First-principles data

hydroxylated α-Al2O3(0001) surface with 15.3 bridging OH groups per nm², band of the bend of OH bonded to two Al (the highest in wavenumber of 3 such; one mode per cell) at the reacting site before the step O-SiMe3* + Al2Me6 → O-Al2Me5* + SiMe4 (earlier: SiMe3(NMe2) binds at O-H and loses NMe2 as HNMe2), cell covering 1.4 square nanometres; r2SCAN+rVV10 (remark: such values missed their lab check in r2SCAN+rVV10); harmonic normal-mode frequency: 949 cm⁻¹
(101)-oriented alpha-cristobalite SiO2 with 4.9 Q3 Si-OH surface sites per nm², loss peak (mostly the O-H stretch of weakly hydrogen-bonded OH bonded to Si; the lower in wavenumber of 2 such) in the infrared difference spectrum (after less before, reacting groups only, field normal to the surface, 20 cm-1 line width) of the step O-H* + SiMe3(NEt2) → O-SiMe2(NEt2)* + CH4, cell covering 1.6 square nanometres; r2SCAN+rVV10 (remark: such values missed their lab check in r2SCAN+rVV10; the product may have lower forms); harmonic normal-mode frequency: 3696 cm⁻¹
uncovered (110) face of molybdenum, band of the wag of H bonded to Mo and Si (mixed with the motion of the slab's own bonds; one mode per cell) at the reacting site after the step Si2H6 → SiH3* + SiH3*, cell covering 1.1 square nanometres; r2SCAN+rVV10 (remark: such values missed their lab check in r2SCAN+rVV10; the product may have lower forms); harmonic normal-mode frequency: 307 cm⁻¹; harmonic wavenumber ν̃ of the deuterated analogue (D instead of H): 252 cm⁻¹
Ge, C-N pair (C_Ge–N_Ge), at the measured lattice, charge 0, C3v symmetry, local vibrational mode: the highest of 3, 2-fold degenerate; RPBE (remark: the cell may be too small); vibrational wavenumber in the harmonic approximation using a cell with 64 sites and a single k point: 662 cm⁻¹
uncovered (0001) face of ruthenium, band of the bend of CH bonded to two C, Pt and Ru (the highest in wavenumber of 8 such; one mode per cell) at the reacting site after the step Pt(MeCp)Me3 → C9H15Pt* + H* (Pt(MeCp)Me3 dissociates at a C-H bond of the ring's methyl), cell covering 1.0 square nanometres; rev-vdW-DF2 (remark: such values missed their lab check in r2SCAN+rVV10; the product may have lower forms); harmonic normal-mode frequency: 1360 cm⁻¹
(0001) surface of β-Si3N4 bearing 6.0 NH2 and 6.0 NH per square nanometer, band of the rock of CH3 bonded to C (mixed with the twist of CH2 bonded to C and Si; one mode per cell) at the reacting site after the step N-H* + Si(nPr)(OMe)3 → N-Si(nPr)(OMe)2* + MeOH, cell covering 1.5 square nanometres; DFT (PBEsol) (remark: such values missed their lab check in r2SCAN+rVV10; the product may have lower forms); harmonic normal-mode frequency: 1182 cm⁻¹
4H-SiC, Mg-Si pair (Mg_Si–Si_C), 4H polytype, charge +3, Cs symmetry, local vibrational mode: the 3rd highest of 4, mostly of atoms other than the defect's Si, in a phonon gap; PBEsol at r2SCAN's lattice (remark: its lab check passed, but had no case like this); mode frequency (harmonic): 657 cm⁻¹
bare Rh(111), band of the symmetric Rh-C stretch of CH3 bonded to two Rh (one mode per cell) at the reacting site before the step Me* + H* → CH4 (earlier: CH4 dissociates at a bond to H), 1.0 nm² cell; rev-vdW-DF2 (remark: such values missed their lab check in r2SCAN+rVV10); harmonic normal-mode frequency: 414 cm⁻¹
rhombohedral LaAlO3 [#167], Mg-H pair (Mg_Al–H_i), charge 0, C1 symmetry, local vibrational mode: the 3rd highest of 4, a bend or wag of H across its bond to O; PBEsol at r2SCAN's lattice (remark: may depend on the cell's size and k-points); mode frequency (harmonic): 1162 cm⁻¹
fully passivated Si(100)-2×1 with one NH2 on each dimer atom along one side of the row and one H on each along the other, band of the rock of CH3 bonded to C (mixed with the C-C stretch of CH3 bonded to C; the higher in wavenumber of 2 such; 2 modes per cell) at the reacting site after the step N-H* + Hf(NEtMe)4 → N-Hf(NEtMe)3* + HNEtMe, cell covering 1.2 square nanometres; rev-vdW-DF2 (remark: the product may have lower forms); intensity-weighted average harmonic wavenumber: 1038 cm⁻¹
wurtzite GaN [P63mc], Fe on Ga's site next to P on N's site, charge 0, C3v symmetry, local vibrational mode: the 2nd highest of 2, mainly a stretch of Fe-P, in a phonon gap; HSE06 at r2SCAN's lattice (remark: its lab check passed, but had no case like this); mode frequency (harmonic): 448 cm⁻¹
amorphous InGaZnO4 slab bearing 6.9 OH per square nanometer of surface, band of the antisymmetric deformation of CH3 bonded to C (6 modes per cell) at the reacting site after the step O-H* + Si(OEt)4 → O-Si(OEt)3* + EtOH, cell covering 1.2 square nanometres; r2SCAN+rVV10 (remark: such values missed their lab check in r2SCAN+rVV10; one small patch, and a learned potential made the glass; the product may have lower forms); intensity-weighted average harmonic wavenumber: 1473 cm⁻¹; harmonic wavenumber ν̃ of the deuterated analogue (D instead of H): 1056 cm⁻¹